First-principles data

Calculations on an Au-on-Ga substitution in zinc-blende GaAs [F-43m, no. 216] (charge +1, spin 3/2, about C3v symmetry, nucleus: As with 4 Ga at 2.45 to 2.46 Å, 6.17 Å from the atom with the most spin, mean of 3 alike) with PBEsol on HSE06 geometries (remark: the ground state is unsure; not a gapped ground state in this method) yield a quadrupole coupling eQVzz/h of ⁷⁵As of 6.61 MHz and a net spin on the atom (in its Voronoi cell) of 0.036 electrons.